Simulation summary

formula	system	functional	result
intermediate in the aqueous oxidation of the Si-H bond of SiH(SiH3)(OH)-H (a cluster model of silicon) by HO2⁻	3 further explicit waters, etchant at 1 mol/L, multistep oxidation; at this point: adduct	ωB97M-V/SMD//B3LYP-D4	Wiberg bond index of the Si–H bond to the leaving group 0.86; intrinsic atomic orbital partial charge on the central silicon atom 0.87 e; IAO charge on the leaving H -0.21 e
intermediate in the aqueous oxidation of the Si-H bond of Si(SiH3)2(OH)-H (a cluster model of silicon) by ClO⁻	3 further explicit waters, etchant at 1 mol/L, multistep oxidation; at this point: adduct	ωB97M-V/SMD//B3LYP-D4	Wiberg bond index of the Si–H bond to the leaving group 0.90; intrinsic atomic orbital partial charge on the central silicon atom 0.71 e; IAO charge on the leaving H -0.17 e
the first transition state in the aqueous cleavage of the Si-H bond of Si(SiH3)(OH)2-H (a cluster model of silicon) by water (helped by H3PO4)	3 further explicit waters, etchant at 1 mol/L, associative path; at this point: Si-O forms and H transfer	ωB97M-V/SMD//B3LYP-D4	Wiberg bond index of the Si–H bond to the leaving group 0.86; intrinsic atomic orbital partial charge on the central silicon atom 1.23 e; IAO charge on the leaving H -0.21 e; Si-O Wiberg bond order (forming bond) 0.36
the second intermediate in the aqueous cleavage of the Si-H bond of SiF3-H by water (helped by NH3)	3 further explicit waters, etchant at 1 mol/L, associative path; at this point: adduct	ωB97M-V/SMD//B3LYP-D4	Wiberg bond index of the Si–H bond to the leaving group 0.79; intrinsic atomic orbital partial charge on the central silicon atom 1.71 e; IAO charge on the leaving H -0.29 e
first intermediate in the aqueous cleavage of the Si-H bond of SiH3-H by water (helped by NH3)	3 further explicit waters, etchant at 1 mol/L, associative path; at this point: adduct	ωB97M-V/SMD//B3LYP-D4	Wiberg bond index of the Si–H bond to the leaving group 0.80; intrinsic atomic orbital partial charge on the central silicon atom 0.66 e; IAO charge on the leaving H -0.29 e; WBI of the newly formed Si–O bond 0.33
first intermediate in the aqueous cleavage of the Si-H bond of Si(SiH3)2(OH)-H (a cluster model of silicon) by water (helped by H3PO4)	3 further explicit waters, etchant at 1 mol/L, associative path; at this point: adduct	ωB97M-V/SMD//B3LYP-D4	Wiberg bond index of the Si–H bond to the leaving group 0.80; intrinsic atomic orbital partial charge on the central silicon atom 0.74 e; IAO charge on the leaving H -0.24 e
first transition state in the aqueous oxidation of the Si-H bond of SiH2(SiH3)-H (a cluster model of silicon) by H2O2 with F⁻	3 further explicit waters, etchant at 1 mol/L, its parts already together, multistep oxidation; at this point: Si-F forms	ωB97M-V/SMD//B3LYP-D4	Wiberg bond index of the Si–H bond to the leaving group 0.84; intrinsic atomic orbital partial charge on the central silicon atom 0.46 e; IAO charge on the leaving H -0.24 e; Si-F Wiberg bond order (forming bond) 0.14
the second transition state in the aqueous cleavage of the Si-H bond of Si-H at a corner of a ten-atom cage cut from silicon and capped with H, as on a (111) face (a cluster model of silicon) by F⁻ with NH4⁺	3 further explicit waters, etchant at 1 mol/L, its parts already together, associative path; at this point: Si-H breaks and H transfer	ωB97M-V/SMD//B3LYP-D4	Wiberg bond index of the Si–H bond to the leaving group 0.16; intrinsic atomic orbital partial charge on the central silicon atom 0.58 e; IAO charge on the leaving H -0.34 e
first intermediate in the aqueous cleavage of the Si-H bond of SiF3-H by HF2⁻ with NH4⁺	3 further explicit waters, etchant at 1 mol/L, its parts already together, associative path; at this point: adduct	ωB97M-V/SMD//B3LYP-D4	Wiberg bond index of the Si–H bond to the leaving group 0.84; intrinsic atomic orbital partial charge on the central silicon atom 1.78 e; IAO charge on the leaving H -0.23 e; WBI of the newly formed Si–O bond 0.58
the second transition state in the aqueous oxidation of the Si-H bond of Si(SiH3)F2-H (a cluster model of silicon) by ClO⁻	3 further explicit waters, etchant at 1 mol/L, multistep oxidation; at this point: H-O forms, Si-H breaks and O-Cl breaks	ωB97M-V/SMD//B3LYP-D4	Wiberg bond index of the Si–H bond to the leaving group 0.55; intrinsic atomic orbital partial charge on the central silicon atom 1.41 e; IAO charge on the leaving H -0.18 e
aqueous SiH(SiH3)F-H	before any attack on the bond shown by the dash	ωB97M-V/SMD//B3LYP-D4	Wiberg bond index of the Si–H bond to the leaving group 0.92; intrinsic atomic orbital partial charge on the central silicon atom 0.93 e; IAO charge on the leaving H -0.16 e; HOMO energy -10.294 eV; LUMO energy level (E<sub>LUMO</sub>, potentially a diffuse state) 0.876 eV
first transition state in the aqueous oxidation of the Si-H bond of SiH-H on an edge of a ten-atom cage cut from silicon and capped with H, as on a (100) face (a cluster model of silicon) by H2O2 with NH3	3 further explicit waters, etchant at 1 mol/L, its parts already together, multistep oxidation; at this point: Si-O forms	ωB97M-V/SMD//B3LYP-D4	Wiberg bond index of the Si–H bond to the leaving group 0.93; intrinsic atomic orbital partial charge on the central silicon atom 0.34 e; IAO charge on the leaving H -0.13 e; Si-O Wiberg bond order (forming bond) 0.12
first transition state in the aqueous cleavage of the Si-H bond of SiH(SiH3)2-H (a cluster model of silicon) by HF	6 further explicit waters, etchant at 1 mol/L, associative path; at this point: Si-F forms and 2 H transfers	ωB97M-V/SMD//B3LYP-D4	Wiberg bond index of the Si–H bond to the leaving group 0.81; intrinsic atomic orbital partial charge on the central silicon atom 0.31 e; IAO charge on the leaving H -0.24 e; Si-F Wiberg bond order (forming bond) 0.15